| Crystal | Space group | Method | Result |
|---|---|---|---|
| tetragonal W₄Na₃O₁₃ | I4/mmm | r2SCAN meta-GGA | formation energy per atom -2.30 eV per atom |
| NaVP2S6 | Fdd2 | r2SCAN meta-GGA | formation energy per atom -0.74 eV per atom |
| orthorhombic Cr₂GdB₆ | Immm | r2SCAN meta-GGA | maximum on-site magnetic moment 6.97 Bohr magnetons; magnetization 0.84 T; magnitude of the spin polarization at the Fermi level 19 % |
| K2ZnO2 | Ibam | GGA-PBE | magnetic moment 0.00 μ_B/atom |